Task: estimate the RPBE on r²SCAN geometries result for Sc diffusion via vacancies in zirconium monocarbide (ZrC) (space group Fm-3m) (substitutional on the Zr site, paired with V_Zr) (remark: the same calculation in r2SCAN missed its lab check; a lower path may be missing).
Answer: extrinsic diffusion activation energy (fixed vacancy concentration) 4.44 eV